Computed values

When the reaction GeCl4(g) → GeCl3* + Cl* (dissociative adsorption) at two bonded surface atoms (bare Si and bare Si) on otherwise H-covered Si(110) (1.25 nm² cell) is calculated with HSE06-D3(BJ)//r2SCAN+rVV10 with a CCSD(T) cluster correction (remark: not checked against measurements), the reactant adsorption energy (negative if bound) is -0.46 eV and the reaction energy from separated reactants to product is -3.06 eV.

We ran RPBE//r2SCAN+rVV10 on the etch step (*O)SiF3 + HCl(g) → *OH + SiClF3(g) (HCl breaking the last Si-O back bond; once the site has reacted with 1 HF) on amorphous SiO₂ with an OH coverage of 4.1 nm⁻² (initial bond lengths at one Si site: Si–F 1.56, 1.57, 1.57 Å, Si–O 1.59 Å, cell area 1.45 nm²) (remark: not checked against measurements; one patch of a glass that a learned potential made; one site of one small amorphous model; the surface is metastable, as it has a lower form) and found that its reactant adsorption energy before reaction (negative means binding) is 0.01 eV, its energy of reaction between the separated reactants and the separated products is -0.04 eV, its ΔE_rxn (separated reactants → separated products, most favourable site found) is -0.08 eV, its reaction energy before product desorption, relative to the separated reactants is 0.28 eV and its desorption energy of the product molecule is -0.31 eV.